Calculated properties

amorphous Ga-Zn oxide (Ga:Zn = 5:1), O atom (neighbours Ga at 1.88 Å (which has 4 O), Zn at 2.01 Å (4 O), Ga at 2.05 Å (6 O), Ga at 2.17 Å (4 O); 2.97 Å from the defect) at an O vacancy holding one H (charge 0; as H on metal; the missing O was bonded to 3 Ga and 1 Zn; nearest metals Ga at 1.6 Å, Ga at 1.9 Å, Ga at 2.3 Å, Zn at 2.7 Å and Ga at 3.4 Å) by LAK on r2SCAN geometries (remark: a learned potential made the glass; this form is never the stable one in HSE06) => s-channel spin population in the atom's projector augmented-wave sphere 0.004 electrons, α minus β p-electron population in the atom's PAW sphere 0.041 electrons
Si, interstitial osmium, charge +1, spin 1/2, about D2d symmetry, nucleus: Si with 4 Si at 2.33 to 2.39 Å and 1 Os at 2.46 Å, 2.46 Å from the atom with the most spin, mean of 4 alike by HSE06 (remark: sensitive to the k-mesh; the isotropic part lacks core polarization) => ²⁹Si A-tensor principal component of least magnitude -0.89 MHz, ²⁹Si principal hyperfine coupling constant (intermediate in magnitude) -1.11 MHz, ²⁹Si HF tensor principal value A$_{ii}$ (largest in magnitude) -31.2 MHz
third transition state in the aqueous cleavage of the Zn-O bond of Zn(OH)(H2O)2-OGa(OH)2(H2O) (a cluster model of an oxide of In, Ga, Zn or Sn, such as IGZO or ITO) by oxalic acid, 3 further explicit waters, etchant at 1 mol/L, a path on which the metal first binds the new group; at this point: H transfer by B3LYP-D4/C-PCM (remark: a structure keeps a stray imaginary mode) => r(Zn–O_leaving) 2.057 Å, abs(ν$_{imag}$) 568 cm⁻¹
gas-phase dissociative ionization e⁻ + SiMe(NH2)3 → SiMe(NH2)2 + NH2⁺ + 2 e⁻ by B2GP-PLYP-D3(BJ)//ωB97X-D3(BJ) (remark: not checked against measurements) => reaction threshold energy from thermochemistry at 0 K 15.79 eV
gas-phase reaction MoCp(allyl)(CO)2 + NH3 → MoCp(NH2)(CO)2 + propene by PBE0-D3(BJ) => transition-state imaginary wavenumber (magnitude) 865 cm⁻¹, d(N-H) of the breaking bond in the transition state 1.447 Å, d(Mo-C) of the breaking bond in the transition state 3.684 Å, forming C-H bond length in the transition state 1.260 Å, forming Mo-N bond length in the transition state 2.149 Å
Sc at the Σ11 [1$\bar{1}$0] symmetric tilt grain boundary with (113) boundary plane in fcc Rh, solute coverage of 1.19 nm⁻² by RPBE (remark: the same calculation in r2SCAN missed its lab check) => segregation energy at the most stable site, relative to the most stable site in bulk Rh (negative = bound) -0.24 eV
gas-phase reaction MoO2Br2 + SiF(OH)(OSiH3)2 → MoO2(OSiF(OSiH3)2)Br + HBr, second reactant: a molecular model of a silanol beside a fluoride; surface modeled: silica by PBE0-D3(BJ)//ωB97X-D3(BJ) (remark: not checked against measurements) => enthalpy change of the reaction at 298 K 10.5 kJ/mol
monoclinic HfO$_2$, interstitial fluorine adjacent to titanium on the hafnium site, most stable geometry for each charge state by DD-r2SCAN (remark: the pair may not be bound; the supercell may bias an open shell's anisotropy; not checked against measurements) => lowest principal value of the defect elastic dipole, q = -3, Fermi energy at the valence-band maximum (expansion positive) 2.5 eV, second-largest principal value of the elastic dipole tensor P$_{ij}$ at q = -3 with the Fermi level at the valence band edge (positive sign for expansion) 10.6 eV, highest principal component of the elastic dipole tensor, P$_{max}$ (charge state -3, Fermi level at the valence band maximum, positive for expansion of the host) 16.8 eV
a-SiO$_2$ (4.1 OH/nm²), reaction O-H* + HfCpCl3 → O-Hf(C5H5)Cl2* + HCl (HfCpCl3 = trichloro(cyclopentadienyl)hafnium), A = 1.45 nm² per cell by rev-vdW-DF2//r2SCAN+rVV10 (remark: r2SCAN+rVV10 missed its lab check on barriers; a lower path may exist; one patch of a glass that a learned potential made; the slab has a lower form) => activation energy from the adsorbed state 0.53 eV, energy of the transition state with respect to the separated reactants -0.32 eV
a-Al$_2$O$_3$ (7.2 OH/nm²), bis(tert-butylimido)bis(dimethylamido)molybdenum adsorbed, A = 2.22 nm² per cell by optB88-vdW//r2SCAN+rVV10 (remark: not checked against measurements; includes a surface proton's move; one patch of a glass that a learned potential made; the slab has a lower form) => molecular ΔE$_{ads}$ (negative for binding) -1.71 eV
Cu (Fm$\bar{3}$m), 90° (edge) 1/2⟨110⟩ dislocation, Burgers vector b = 1/2⟨110⟩, line direction ξ = ⟨112⟩, glide on (111), dipole supercell, d$_{core}$–core = 22 Å by PBEsol (remark: not checked against measurements) => minimum relative change in atomic Voronoi volume at the dislocation core, relative to bulk -2.6 %, most positive relative deviation of a core atom's Voronoi cell volume from its bulk value 5.9 %, 25%-to-75% width of the edge component of the disregistry 10.8 Å
the gas-phase dissociation NbH → Nb + H by PBE0-D3(BJ)//ωB97X-D3(BJ) (remark: not checked against measurements) => bond dissociation energy (BDE) at 0 K 2.55 eV
the gas-phase dissociative ionization e⁻ + AlCl(SH) → AlCl + SH⁺ + 2 e⁻ by r2SCAN-D4//ωB97X-D3(BJ) (remark: not checked against measurements) => reaction threshold energy from thermochemistry at 0 K 12.67 eV
one zinc atom on a suspended hexagonal BN single layer with a four-atom nanopore centred on a missing B site, its three neighbours also missing by RPBE on r2SCAN+rVV10 geometries (remark: the same calculation in r2SCAN+rVV10 missed its lab check) => E$_{bind}$ at the most favourable binding site, free-atom reference, positive when bound -0.16 eV, energy at the top of the pass-through barrier, relative to the atom far from the sheet 2.65 eV, energy at the most stable site relative to an adatom on the pristine sheet 0.06 eV, energy relative to an adatom on the pristine sheet at the transition state for passing through 2.55 eV
one lithium atom on a suspended hexagonal BN single layer with a four-atom nanopore centred on a missing B site, its three neighbours also missing by rev-vdW-DF2 on r2SCAN+rVV10 geometries (remark: the same calculation in r2SCAN+rVV10 missed its lab check) => E$_{bind}$ at the most favourable binding site, free-atom reference, positive when bound 1.28 eV, energy at the most stable site relative to an adatom on the pristine sheet -1.10 eV
monolayer MoS$_2$, one impact of a neutral 25 eV Ar atom, θ = 0° from the surface normal, impact parameters b$_1$ = 1.44 Å and b$_2$ = 1.89 Å (both top-layer S), T$_{slab}$ = 0 K, depth = 0 at the topmost host atom, negative above by r2SCAN molecular dynamics (remark: one trajectory, not a mean) => projectile kinetic energy at 77.1 fs 0.07 eV, projectile kinetic energy at 155 fs 1.43 eV, projectile kinetic energy at 187.5 fs 5.93 eV, projectile kinetic energy at 199.2 fs 6.85 eV, projectile kinetic energy at 221.5 fs 7.12 eV